| Crystal | Case | Functional | Remark | Result |
|---|---|---|---|---|
| Si dangling bond back-bonded to two Si atoms and one O atom near the interface of the HfO2/nitrided SiO2/Si(001) stack | 0.4 Å into the Si from interface 4, the lower (001) face of Si against SiO2 | HSE | one site in one model; this method failed its lab check | vertical transition level relative to the Si valence band maximum, q = -1 → 0 0.52 eV; E_rel (q: -1 → 0, after the vertical transition) 0.57 eV; mass-weighted distortion ΔQ (0/-1) 3.2 amu^½ Å |
| Si vacancy near the SiO2/Si(110) interface | 6.7 Å into the Si from interface 1, at a site bonded to 4 Si | HSE | one site in one model; this method missed its lab check | vertical transition level relative to the Si valence band maximum, q = +1 → 0 0.25 eV; E_rel (q: +1 → 0, after the vertical transition) 0.06 eV; mass-weighted distortion ΔQ (+1/0) 9.6 amu^½ Å |